Calculated properties

| crystal | symmetry | theory | remark | bulk over shear modulus | longitudinal sound speed [km/s] | transverse sound speed [km/s] | mean sound speed [km/s] | Debye temperature [K] | minimum lattice thermal conductivity [W/(m K)] |
|---|---|---|---|---|---|---|---|---|---|
| AgInGeO4 | I-4 | r2SCAN | - | 4.85 | 3.92 | 1.58 | 1.78 | 209 | 0.61 |
| SrZn11Al intermetallic | C2/m | r2SCAN | metallic, and in good metals electrons carry most of the heat | 1.40 | 4.73 | 2.86 | 3.16 | 373 | 0.91 |